First-principles data

YPtSiGe (space group Amm2) by MACE-MPA-0 (machine-learned potential) -> atomic volume 19.3 Å^3/atom
SnGe2SiO8 (space group Cmmm) by DFT-LDA (remark: doubtful: it includes the strain energy of another functional's geometry) -> heat of formation -2.24 eV/atom
Ti$_2$Cr$_2$C$_3$ (space group #12) by OFR2 -> DOS within ~0.2 eV of E$_F$ 0.677 states/eV per atom
Pd$_3$Si (space group #221), on the lattice of Ni3Si by DFT-LDA -> calculated VBM–CBM gap 0.00 eV